Computed values

With PBE0-D3(BJ)/SMD//B3LYP-D4, we obtain for Si–N bond cleavage in the silicon nitride cluster model Si(NH2)F2-N(SiH3)2 by HF with HCl in aqueous solution (associative route in 1 M pre-associated etchant with 3 extra explicit solvent waters) (remark: this method missed its lab check) a Gibbs free energy of the fourth intermediate (adduct) relative to the separated reactants at 25 °C of -62.7 kJ/mol and a relative Gibbs energy of the post-reaction complex (25 °C, separated reactants as zero) of -79.7 kJ/mol. Calculations on Ge–Si bond oxidation by aqueous H2O2/HF in the GeH(OH)2-SiH3 cluster model of SiGe (3 additional explicit water molecules, 1 M preassociated etchant, stepwise oxidation) with ωB97M-V/SMD//B3LYP-D4 (remark: this method missed its lab check) yield a Gibbs energy of the fourth intermediate relative to the separated reactants (with the bond broken and nothing in its place, 25 °C) of 5.5 kJ/mol, a Gibbs energy of the fifth transition state relative to the separated reactants (Ge-O forms, O-O breaks and 3 H transfers, 25 °C) of 73.3 kJ/mol and a relative Gibbs energy of the post-reaction complex (25 °C, separated reactants as zero) of -443.3 kJ/mol. Calculations on Si-O bond breaking by F⁻(aq) in SiO2 modeled as a Si(OH)F2-OSiH3 cluster (1 M etchant, 4 more waters treated explicitly, associative channel) with LC-ωPBE-D3(BJ)/SMD//B3LYP-D4 (remark: this method missed its lab check) yield a Gibbs free energy of the fourth intermediate (adduct) relative to the separated reactants at 25 °C of 31.6 kJ/mol, a ΔG(TS5, Si-O breaking) at 25 °C relative to separated reactants of 34.8 kJ/mol and a relative Gibbs energy of the post-reaction complex (25 °C, separated reactants as zero) of -3.1 kJ/mol. With PBE0-D3(BJ)/SMD//B3LYP-D4, we obtain for HF2⁻/NH4⁺ etching of the Si-H bond of SiF3-H in water (associative route in 1 M pre-associated etchant with 3 extra explicit solvent waters) (remark: this method missed its lab check) a Gibbs free energy of the fourth intermediate (adduct) relative to the separated reactants at 25 °C of -1.9 kJ/mol, a Gibbs energy of the fifth transition state relative to the separated reactants (Si-H breaks and H transfer, 25 °C) of 7.3 kJ/mol and a relative Gibbs energy of the post-reaction complex (25 °C, separated reactants as zero) of -105.5 kJ/mol. Calculations on aqueous Si-N bond scission in Si(NH2)2(OH)-NH2 (a cluster representing silicon nitride) by H3PO4 in the presence of H3O⁺ (associative route in 1 M pre-associated etchant with 3 extra explicit solvent waters) with LC-ωPBE-D3(BJ)/SMD//B3LYP-D4 (remark: this method missed its lab check) yield a Gibbs free energy of the fourth intermediate (adduct) relative to the separated reactants at 25 °C of -152.8 kJ/mol, a ΔG(TS5, Si-N breaking) at 25 °C relative to separated reactants of -104.7 kJ/mol and a relative Gibbs energy of the post-reaction complex (25 °C, separated reactants as zero) of -186.3 kJ/mol.